Calculated properties

trigonal Ti3TeCl7 (P3m1, trigonal) was studied in r2SCAN+U+rVV10, where its exfoliation energy equals 10.0 meV/Å², its exfoliation energy equals 41 meV per atom and its exfoliation energy relative to a lower-energy bulk stacking equals 10.6 meV/Å². Within r2SCAN+rVV10, rhombohedral AsP (R-3m, rhombohedral) is found to have an exfoliation energy of 19.0 meV/Å², an exfoliation energy of 103 meV per atom, an exfoliation energy of the unrelaxed monolayer of 24.4 meV/Å² and an exfoliation energy relative to a lower-energy bulk stacking of 19.9 meV/Å². trigonal NbBS (P-3m1, trigonal) was studied in r2SCAN+rVV10, where its exfoliation energy equals 24.5 meV/Å², its exfoliation energy equals 36 meV per atom, its exfoliation energy relative to a lower-energy bulk stacking equals 25.1 meV/Å², its single-layer electronic density of states at the Fermi energy equals 0.20 per eV per atom and its monolayer work function equals 5.81 eV. MoO3 (Pnma) was studied in r2SCAN+rVV10, where its exfoliation energy equals 25.0 meV/Å², its exfoliation energy equals 45 meV per atom, its IE (monolayer) equals 8.85 eV and its electron affinity of the monolayer equals 6.65 eV. Within r2SCAN+rVV10, monoclinic SrPb2O2Br2 (C2/m, monoclinic) is found to have an exfoliation energy of 20.0 meV/Å², an exfoliation energy of 76 meV per atom, an IE (monolayer) of 6.49 eV and an electron affinity of the monolayer of 3.07 eV. Within r2SCAN+rVV10, orthorhombic HfCuBi (Pmma, orthorhombic) is found to have an exfoliation energy of 26.6 meV/Å², an exfoliation energy of 60 meV per atom, an exfoliation energy relative to a lower-energy bulk stacking of 29.4 meV/Å², a single-layer electronic density of states at the Fermi energy of 0.46 per eV per atom and a monolayer work function of 4.17 eV. monoclinic FrHCl6 (C2/m, monoclinic) was studied in r2SCAN+rVV10, where its exfoliation energy equals 11.9 meV/Å², its exfoliation energy equals 42 meV per atom and its IE (monolayer) equals 7.57 eV. Within r2SCAN+rVV10, BaSr2Ga2 (Cmc21) is found to have an exfoliation energy of 52.2 meV/Å², an exfoliation energy of 156 meV per atom, a single-layer electronic density of states at the Fermi energy of 0.92 per eV per atom, a monolayer work function of 3.00 eV and an overall nucleus-to-nucleus thickness of the 2D sheet of 9.71 Å. HfHTeCl (R3m) was studied in r2SCAN+rVV10, where its exfoliation energy equals 17.6 meV/Å², its exfoliation energy equals 49 meV per atom, its vacuum potential jump across the isolated layer equals 0.73 eV and its overall nucleus-to-nucleus thickness of the 2D sheet equals 3.69 Å. Within r2SCAN+rVV10, AgCrP2S6 (P2/c) is found to have an exfoliation energy of 16.5 meV/Å², an exfoliation energy of 51 meV per atom, an IE (monolayer) of 6.28 eV and an electron affinity of the monolayer of 4.59 eV. RaAu2F12 (P-4m2) was studied in r2SCAN+rVV10, where its exfoliation energy equals 10.6 meV/Å², its exfoliation energy equals 28 meV per atom, its IE (monolayer) equals 10.47 eV and its electron affinity of the monolayer equals 7.66 eV. ZrAs2Te (Pm) was studied in r2SCAN+rVV10, where its exfoliation energy equals 19.9 meV/Å², its exfoliation energy equals 70 meV per atom and its exfoliation energy relative to a lower-energy bulk stacking equals 21.3 meV/Å².